Calculated properties

Compound & Symmetry & Case & Theory & Remark & Result \\
\hline
BeRb$_{2}$Se$_{2}$SiTe$_{2}$ & Fdd2 & - & r2SCAN+rVV10 & - & modulus of rigidity (G) 5 GPa; elastic modulus (E) 14 GPa \\
Y2Ac3Al3O12 & Ia-3d & - & hybrid DFT (HSE06) & - & theoretical band gap E$_{g}$ 4.7 eV \\
Hf$_{3}$MgN$_{4}$ & P6$_{3}$/mmc & - & DFT (r2SCAN) & - & total magnetic moment per atom 0.0 μ_B/atom \\
Ba$_{3}$GaN$_{3}$ & P6$_{3}$/m & (0001) facet & DFT (r2SCAN) & - & VBM depth below vacuum 2.8 eV \\
AlB$_{2}$BiO$_{6}$ & R-3 & - & hybrid DFT (HSE06) & - & theoretical band gap E$_{g}$ 5.6 eV \\
Fe$_{3}$Mg$_{2}$Ni$_{9}$P$_{7}$ & P-6 & (10-10) facet & RPBE & - & energy of carbon adsorption with the revised Perdew–Burke–Ernzerhof (RPBE) functional 2.14 eV; energy of oxygen adsorption with the revised Perdew–Burke–Ernzerhof (RPBE) functional -0.64 eV; carbon adsorption energy minus oxygen adsorption energy calculated with the RPBE functional 2.78 eV \\
Ti2Al5Si & P-4m2 & - & DFT (r2SCAN) & - & bulk modulus 121 GPa \\
ZrNb2O7 & C2/c & interstitial H & r2SCAN, against HSE06's band edges & - & E$_{C}$ − E$_{D}$ 0.56 eV; distance of the deepest charge transition level from the closer band edge 0.56 eV; formation energy of H_i⁺ at the VBM relative to H$_{2}$ gas -2.59 eV \\
N$_{2}$TeZr$_{2}$ & P-3m1 & (01-12) facet & r2SCAN+rVV10 & - & E$_{vac}$ − E$_{F}$ 4.8 eV \\
LiCu3TiTe4 & P-43m & - & DFT (r2SCAN) & - & average volume per atom 25 Å3/atom \\
Ba$_{2}$Bi$_{4}$Li$_{4}$Sr & Immm & (015) facet & r2SCAN+rVV10 & - & E$_{vac}$ − E$_{F}$ 3.8 eV \\
AsMn$_{3}$O$_{7}$ & Cm & - & DFT (r2SCAN) & - & total magnetic moment per atom 1.1 μ_B/atom \\
GeMnZn & Amm2 & - & DFT (r2SCAN) & - & total magnetic moment per atom 0.0 μ_B/atom \\
Cd$_{2}$O$_{7}$Pt$_{2}$ & Fd-3m & - & DFT (r2SCAN) & - & crystal density 9.34 g/cc; formation energy with respect to competing phases 4 meV per atom; cohesive energy per atom 3.90 eV per atom; Fermi-level density of states 0.60 per eV per atom \\
GaGeK & P4/nmm & - & r2SCAN+rVV10 & - & weighted surface energy γ̄ (Wulff shape) 0.34 J m⁻²; percentage of total facet area from the dominant form in the equilibrium morphology 57 %; equilibrium crystal shape (ECS) flatness 2.54; elongation of the Wulff shape 1; degree of sphericity of the equilibrium crystal habit 0.77; formation energy E$_{f}$ of 5 nm NPs -0.144 eV per atom \\
B$_{2}$C$_{2}$Ta$_{2}$W & P6$_{3}$/mmc & - & DFT (r2SCAN) & the magnetic order is undecided & total magnetic moment per atom 0.1 μ_B/atom \\
AlSi$_{3}$Ti$_{8}$ & P422 & - & DFT (r2SCAN) & - & crystal density 4.33 g/cc; formation energy with respect to competing phases 48 meV per atom; cohesive energy per atom 5.17 eV per atom; Fermi-level density of states 0.56 per eV per atom \\
CuKP$_{2}$S$_{6}$ & I4/mcm & NSP calculation & DFT (r2SCAN) & - & formation energy per atom -0.5 eV per atom \\
BaP$_{2}$U & R-3m & - & DFT (r2SCAN) & - & weighted surface energy γ̄ (Wulff shape) 0.57 J m⁻²; percentage of total facet area from the dominant form in the equilibrium morphology 99 %; equilibrium crystal shape (ECS) flatness 1; elongation of the Wulff shape 1.05; degree of sphericity of the equilibrium crystal habit 0.81; formation energy E$_{f}$ of 5 nm NPs -1.147 eV per atom \\
I$_{6}$PbTi & P-3m1 & $\mathrm{H_{i}}$ & the study of a defect (r2SCAN+rVV10, against HSE06's band edges) & - & defect formation enthalpy at mid-gap E$_{F}$ under the growth conditions most favourable to the defect 1.90 eV; E$_{f}$(H_i⁺, E$_{F}$ = E$_{VBM}$) 0.66 eV \\
Bi$_{2}$O$_{13}$Sb$_{4}$ & C2/c & - & DFT (r2SCAN) & - & total magnetic moment per atom 0.0 μ_B/atom \\
BrI$_{4}$Pb$_{2}$Rb & I4/mcm & against: water & G₀W₀@r2SCAN & - & theoretical G₀W₀ quasiparticle band gap 3.72 eV \\
Sr4SiSe2 & I-42d & - & DFT (r2SCAN) & - & formation energy per atom -1.5 eV per atom \\
Sc2SeS2 & Immm & Mg on Sc's site & r2SCAN, against HSE06's band edges & - & E$_{C}$ − E$_{D}$ 2.00 eV; distance of the deepest charge transition level from the closer band edge 0.23 eV; acceptor charge transition level referenced to the VBM 0.23 eV \\
ordered Mg$_{0.8}$Cd$_{0.2}$Te & P3m1 & - & hybrid DFT (HSE06) & - & theoretical smallest direct gap 2.49 eV; theoretical band gap in the presence of spin-orbit coupling 2.20 eV \\
BaCdSiTe$_{4}$ & I222 & - & hybrid DFT (HSE06) & - & theoretical smallest direct gap 1.43 eV; theoretical band gap in the presence of spin-orbit coupling 1.22 eV \\
SrPr11MgBr35 & Pm & - & r2SCAN+rVV10 & - & formation energy per atom -2.1 eV per atom \\
AlCu$_{3}$Lu$_{3}$Si$_{2}$ & Cmc2$_{1}$ & - & DFT (r2SCAN) & - & formation energy per atom -0.6 eV per atom \\
La$_{3}$PbS$_{8}$Sb$_{4}$Se$_{4}$ & P1 & (101) facet & r2SCAN+rVV10 & - & surface formation energy 0.4 J m⁻² \\
ordered IrGa$_{0.25}$Al$_{0.75}$ & P4/mmm & - & DFT (r2SCAN) & - & formation energy per atom -0.9 eV per atom \\
O$_{9}$Si$_{2}$Sr$_{3}$Zr & P-3m1 & (10-10) facet & DFT (r2SCAN) & - & VBM depth below vacuum 6.2 eV \\
Ba$_{7}$LaO$_{48}$Ta$_{15}$Tc & P3 & - & DFT (r2SCAN) & - & average volume per atom 15 Å3/atom \\